Computed values

Task: estimate the PET-OMat-S (machine-learned potential) result for ZnRu3 (P-6m2, no. 187) (+2% biaxial strain in the (10-10) plane).
Answer: lowest optical phonon at the zone centre (negative if imaginary) 78.76 cm⁻¹

Q: What does SCAN+rVV10 give for Al6GaP2As5 (R3m, no. 160)?
A: The hole mass (harmonic mean over directions) is 0.264 m_e.

Task: estimate the PBEsol result for Sc2CuAgSe4 (I-42m, no. 121) (+1.5% uniaxial strain along [001], other dimensions held).
Answer: lowest optical phonon at the zone centre (negative if imaginary) 16.31 cm⁻¹, mean electronic relative permittivity 8.321 and long-wavelength refractive index (mean over directions) 2.885

Task: estimate the DD-r²SCANH result for SrLi4Sb2 (R-3m, no. 166).
Answer: theoretical smallest direct gap 2.443 eV